Simulation summary

- In0.5Ga0.5As(110) (clean surface), surface As atom (bonded to Ga and 2 In; level with the surface's top heavy atom; one of 3 alike): HSE06 ΔSCF on r²SCAN+rVV10 geometries (remark: its lab check passed, but had no case like this; the alloy is an ordered stand-in; its calibration, in a metal, may not carry over) core-level As 3d5/2 binding energy (from the vacuum level, calibrated to one measured line) 45.34 eV
- GaAs(110) (clean surface), surface As atom (bonded to 3 Ga, and to Ga of the adsorbate; 0.2 Å below the adsorbate-free surface's top heavy atom) beside reacted GaMe3 (split into C2H6Ga (on As) and CH3 (on Ga)), areal coverage of 0.74 per square nanometer: PBEsol ΔSCF on r²SCAN+rVV10 geometries (remark: its lab check passed, but had no case like this; its calibration, in a metal, may not carry over; other products may be lower) core-level As 3d5/2 binding energy (from the vacuum level of the adsorbate-free surface, calibrated to one measured line) 45.93 eV
- bare Co(0001) surface, As atom (bonded to 3 Co of the surface) of reacted AsH3 (split into As (on Co) and 3 × H (on Co)), areal coverage of 1.19 per square nanometer: r²SCAN ΔSCF on r²SCAN+rVV10 geometries (remark: its lab check passed, but had no case like this; its calibration, in a metal, may not carry over; other products may be lower) core-level As 3d5/2 binding energy (from the Fermi level, calibrated to one measured line) 39.98 eV
- 0.25 ML O(hcp)/Ru(0001)-(2×2), As atom (bonded to 3 H, and to Ru of the surface) of intact adsorbed AsH3, areal coverage of 0.99 per square nanometer: PBEsol ΔSCF on r²SCAN+rVV10 geometries (remark: its lab check passed, but had no case like this; its calibration, in a metal, may not carry over; at best metastable, as a reacted form is lower) core-level As 3d5/2 binding energy (from the Fermi level, calibrated to one measured line) 42.28 eV
- bare Cu(111), As atom (bonded to 3 Cu of the surface) of reacted AsCl3 (split into As (on Cu) and 3 × Cl (on Cu)), coverage 1.14 per nm²: r²SCAN ΔSCF on r²SCAN+rVV10 geometries (remark: its lab check passed, but had no case like this; its calibration, in a metal, may not carry over; other products may be lower) core-level As 3d5/2 binding energy (from the Fermi level, calibrated to one measured line) 39.93 eV
- RuAl(110) (clean surface), As atom (bonded to 3 H, and to Ru of the surface) of intact adsorbed AsH3, areal coverage of 1.00 per square nanometer: RPBE ΔSCF on r²SCAN+rVV10 geometries (remark: its lab check passed, but had no case like this; its calibration, in a metal, may not carry over; at best metastable, as a reacted form is lower) core-level As 3d5/2 binding energy (from the Fermi level, calibrated to one measured line) 42.41 eV
- gaseous trimethylarsine (AsMe3), As atom (bonded to 3 C), molecule in isolation: PBEsol ΔSCF on r²SCAN+rVV10 geometries (remark: its lab check passed, but lacked some of these elements; its calibration, in a metal, may not carry over) core-level As 3d5/2 binding energy (from the vacuum level, calibrated to one measured line) 47.73 eV
- distorted cubic TaN(100) without adsorbates, As atom (in AsH2; bonded to 2 H, and to 2 Ta of the surface) of reacted AsH3 (split into AsH2 (on Ta) and H (on Ta)), areal coverage of 0.65 per square nanometer: r²SCAN ΔSCF on r²SCAN+rVV10 geometries (remark: its lab check passed, but had no case like this; the thin slab distorts; the surface is metastable, as it has a lower form; the slab is probably too thin, so it may be 0.4 eV off; its calibration, in a metal, may not carry over; other products may be lower) core-level As 3d5/2 binding energy (from the Fermi level, calibrated to one measured line) 41.85 eV